First-principles data

compound; system; theory; remark; binding energy (positive if bound) relative to interstitial H 6.5 Å into the Si (Fermi level at the VBM of Si) [eV]; binding energy (positive if bound) relative to interstitial H 6.5 Å into the Si (Fermi level at mid-gap of Si) [eV]; binding energy (positive if bound) relative to interstitial H 6.5 Å into the Si (Fermi level at the CBM of Si) [eV]
P on Si's site with added H near the interface of HfO2/SiO2 on Si(001); at a depth of 7.2 Å in Si, measured from interface 1 between its upper (001) face and SiO2; HSE06; "one site in one model; the passivant doesn't stay bonded at the defect; not checked against measurements"; -0.33; 0.20; 0.65